Calculated properties

Ga7P5Sb2 (Cm), Zn substituting for Ga (site 3 of 7), 1 in 21; LDA (remark: doubtful); net spin moment of the cell 0.000 μB; largest spin moment on one atom 0.000 μB
Al2Ti2GeO9 (C2/m), N substituting for O (site 1 of 7), 1 in 18; mBJ; net spin moment of the cell 1 μB; largest spin moment on one atom 0.617 μB
HgCd₅SeTe₅ (P3m1), Sb dopant on a Hg site, 1 out of 4; LDA (remark: doubtful: the moment doesn't fit the electron count, so bands are partly filled on this k-mesh); net spin moment of the cell 0.556 μB; largest spin moment on one atom 0.374 μB
Al₁₅Fe₉O₃₂ (C2/m), N dopant on an O site (site 11 of 12), 1 out of 32; HSE06 (remark: not the ground state); net spin moment of the cell 38 μB; largest spin moment on one atom 4.074 μB
SrSi₇P₁₀ (P1), Ge dopant on a P site (site 3 of 10), 1 out of 20; r²SCAN; net spin moment of the cell 1 μB; largest spin moment on one atom 0.246 μB
Mo₂Zn₃O₉ (P2₁/m), Ag dopant on a Zn site (site 3 of 3), 1 out of 6; r²SCAN; net spin moment of the cell 1 μB; largest spin moment on one atom 0.482 μB
ordered BaZr₀.₅Ti₀.₅O₃ (Fm3̄m), neutral Zr on the Ba site, 30 atoms per supercell; GAM; net spin moment of the cell 1.999 μB; largest spin moment on one atom 0.693 μB
AgNCO (P21/m), Pt substituting for Ag, 1 in 8; r2SCAN+D3(BJ); net spin moment of the cell 1 μB; largest spin moment on one atom 0.331 μB
GaAl5As3Sb3 (Pm), neutral Sb vacancy (site 3 of 3), 24-atom cell; HSE06 (remark: doubtful); net spin moment of the cell 0.000 μB; largest spin moment on one atom 0.000 μB
FeOBr (P2/c), neutral Br interstitial, 24-atom cell; SOGGA11 (remark: doubtful: the cell, or its vacuum, may be too small for this result); net spin moment of the cell 0.014 μB
Co₄HfY (F4̄3m), neutral Co on the Hf site, 24 atoms per supercell; PBEsol (remark: doubtful: two programs disagree under PBEsol); net spin moment of the cell 15.61 μB
Pt₂SnVSe₈ (P2/m), Nb dopant on a Sn site, 1 out of 4; HSE12s (remark: doubtful: the cells may differ in a second way, such as a distortion that only some of them made, so their differences needn't come from the stated change); net spin moment of the cell 7.495 μB; largest spin moment on one atom 1.913 μB
magnesium fluorotitanate (MgTiF₆) (R3̄), Sb dopant on a Ti site, 1 out of 4; optPBE-vdW; net spin moment of the cell 0.999 μB; largest spin moment on one atom 0.332 μB
hexagonal gadolinium(III) oxide (P3̄m1), H dopant on an O site (4-fold site), 1 out of 18; PBEsol; net spin moment of the cell 83 μB; largest spin moment on one atom 6.804 μB
SrSiO3 (P-1), K substituting for Sr (site 3 of 3), 1 in 6; optPBE-vdW; net spin moment of the cell 0.999 μB; largest spin moment on one atom 0.205 μB
Rb2ScAgF6 (R-3), Ti substituting for Sc, 1 in 4; r²SCAN; net spin moment of the cell 1 μB; largest spin moment on one atom 0.779 μB
manganese monosulfide (MnS) (I4̄m2), Cl dopant on a S site, 1 out of 16; r²SCAN (remark: doubtful); net spin moment of the cell 0.002 μB; largest spin moment on one atom 4.172 μB
NaLaTi2O6 (R3), neutral Ti vacancy (site 2 of 2), 40-atom cell; vdW-DF-cx; net spin moment of the cell 3.998 μB; largest spin moment on one atom 0.745 μB
Fe₄TaSc (F4̄3m), Hf dopant on a Ta site, 1 out of 4; AM05 (remark: doubtful); net spin moment of the cell 25.69 μB
Sr₂H₃B₅O₁₁ (C2), neutral interstitial B, 42 atoms per supercell; PBEsol; net spin moment of the cell 1 μB; largest spin moment on one atom 0.167 μB
ZrFeBr₆ (C2/m), In dopant on a Fe site, 1 out of 4; rVV10 (remark: doubtful: the moment doesn't fit the electron count, so bands are partly filled on this k-mesh); net spin moment of the cell 3.273 μB; largest spin moment on one atom 3.414 μB
Ga₄In₂P₅As (P3m1), Pb dopant on a Ga site (site 2 of 4), dopant: Pb, 6.25%; r²SCAN (remark: doubtful: the moment doesn't fit the electron count, so bands are partly filled on this k-mesh); net spin moment of the cell 0.602 μB; largest spin moment on one atom 0.072 μB
InGa7TeSe7 (P3m1), Sb substituting for Se (site 3 of 7), 1 in 21; rVV10 (remark: doubtful); net spin moment of the cell 0.379 μB; largest spin moment on one atom 0.052 μB
GaMn₄Ge₃ (R3), neutral missing Ge atom, 32 atoms per supercell; LDA (remark: doubtful: the pseudopotential, basis or grid may have caused an error); net spin moment of the cell 34.66 μB; largest spin moment on one atom 2.795 μB
ruthenium tetracarbonyl (RuC₄O₄) (Ibam), B dopant on a C site (site 1 of 2), 1 out of 16; r²SCAN (remark: doubtful: the moment doesn't fit the electron count, so bands are partly filled on this k-mesh); net spin moment of the cell 0.531 μB; largest spin moment on one atom 0.011 μB
Ga₂AgS₃I (Cm), P dopant on a S site (next to 2 Ag and 2 Ga), 1 out of 15; PBEsol (remark: doubtful: it relaxed to a cell whose proportions differ from the given one's by over 8%); net spin moment of the cell 1 μB; largest spin moment on one atom 0.233 μB
KP₂BiS₆ (P2₁), neutral missing Bi atom, 40 atoms per supercell; PBEsol; net spin moment of the cell 0.982 μB; largest spin moment on one atom 0.127 μB
Mn₂CaNAs (Cmcm), neutral Mn on the As site, 30 atoms per supercell; r2SCAN+rVV10 (remark: doubtful: the moment doesn't fit the electron count, so bands are partly filled on this k-mesh); net spin moment of the cell 5.807 μB; largest spin moment on one atom 3.695 μB
Zn₅CdSeTe₅ (P3m1), neutral Cu at an interstitial site, 36 atoms per supercell; LDA (remark: doubtful); net spin moment of the cell 0.392 μB; largest spin moment on one atom 0.072 μB
MnTi₂Ba₃O₉ (P3̄m1), neutral interstitial O, 45 atoms per supercell; vdW-DF2; net spin moment of the cell 9.004 μB; largest spin moment on one atom 2.530 μB
zinc-blende BeSe (F-43m), Bi substituting for Be, 1 in 27; HSE06 (remark: doubtful); net spin moment of the cell 0.250 μB; largest spin moment on one atom 0.057 μB
Sr₂HFCl₂ (P4̄m2), Se dopant on a Cl site, 1 out of 16; r2SCAN+D3(BJ)-ATM; net spin moment of the cell 1 μB; largest spin moment on one atom 0.623 μB